Simulation summary

[r²SCAN+rVV10] hydroxyl-covered wurtzite-type ZnO(0001) bearing 5.6 bridge-bonded OH groups per square nanometer, Si atom (in ClH2Si; bonded to 2 H and Cl, and to O of the surface) of the adsorbed product of the step O-H* + SiH2Cl2 → O-SiH2Cl* + HCl, 0.92 nm⁻² coverage (remark: the slab has an unscreened polarization field; the product may have lower forms): d_Si-H = 1.49 angstrom, d_Si-Cl = 2.11 angstrom, r(Si_ads–O_surf) = 1.59 angstrom, height above the topmost non-hydrogen atom of the adsorbate-free surface = 1.6 angstrom
[rev-vdW-DF2] loss of one H atom from adsorbed BHF to the Ir(111) surface, leaving BF* and H* (remark: this method missed its lab check; the saddle is mainly another motion than the bond's breaking): energy barrier for the surface reaction from the adsorbed initial state = 0.06 eV
[DFT-r2SCAN] N on O's site in amorphous In-Ga-Zn oxide (In:Ga:Zn = 2:1:3), charge 0, with N bonded to In at 2.10 Å, In at 2.23 Å, In at 2.27 Å, Zn at 2.34 Å (remark: a learned potential made the glass): net Bader charge of that nitrogen atom = -1.18 e
[r²SCAN-D4//rev-vdW-DF2] solid Ni(C4H11NO)(acac)2 (C4H11NO has SMILES CN(C)CCO), molecular crystal, space group P-1, 2 formula units per primitive cell (remark: the same calculation in rev-vdW-DF2 missed its lab check on differences between like compounds; melting and decomposition are ignored; this method overstates metal-organics' vapor pressures, on average over tenfold): vapour pressure at 25 °C expressed as log₁₀(p/Pa) = -5.2, vapour pressure at 125 °C expressed as log₁₀(p/Pa) = 1.0, vapour pressure at 175 °C expressed as log₁₀(p/Pa) = 3.0, vapour pressure at 225 °C expressed as log₁₀(p/Pa) = 4.6, sublimation temperature at 1 Torr vapor pressure = 425 K